First-principles data

Gd2Sn2O7 (Fd-3m), -3% biaxial strain in the (001) plane by PET-OMat-S (machine-learned potential) => strain energy 25.27 meV/atom, avg. in-plane stress (+ = tension) -10.37 GPa
Ti2ZrPb3O9 (P4mm), under biaxial strain of +1% in the (001) plane by SevenNet-l3i5 (machine-learned potential) (remark: doubtful: it relaxed to a cell whose proportions differ from the given one's by over 8%) => strain energy 0.727 meV/atom, avg. in-plane stress (+ = tension) 0.744 GPa
In6La (P4/nbm), [100] axis strained uniaxially by -1.5% by PET-OMat-S (machine-learned potential) => strain energy 1.182 meV/atom, uniaxial tensile stress (negative in compression) -0.889 GPa
ordered ZnS0.8Te0.2 (I-4m2), under biaxial strain of -4.5% in the (001) plane by SevenNet-l3i5 (machine-learned potential) => strain energy 20.88 meV/atom, avg. in-plane stress (+ = tension) -3.522 GPa
cuprite (Cu2O), under biaxial strain of +1.2% in the (111) plane by DFT-PBE => strain energy 0.510 meV/atom, avg. in-plane stress (+ = tension) 0.570 GPa
HgCdPCl (Pmm2), under biaxial strain of -2.4% in the (010) plane by PBE+D3(BJ) => strain energy 6.565 meV/atom, avg. in-plane stress (+ = tension) -1.599 GPa
LaCa2CP (P4mm), under biaxial strain of +0.75% in the (001) plane by PET-OMAD-S (machine-learned potential) => strain energy 0.729 meV/atom, avg. in-plane stress (+ = tension) 0.534 GPa
rutile SnO2 (P42/mnm), +2% (110) biaxial strain, out-of-plane dimension fixed by SevenNet-0 (machine-learned potential) => strain energy 13.86 meV/atom, avg. in-plane stress (+ = tension) 8.395 GPa